Calculated properties

r²SCAN run on orthorhombic VNbO₄ [Cmm2], (010) surface, film 10.0 angstroms in thickness finished: density of electronic states g(E) within roughly 0.2 eV on either side of the Fermi level = 0.325 states/eV per atom, near-E_F spin polarization = 96.16 %, largest atomic spin magnetic moment = 1.526 Bohr magnetons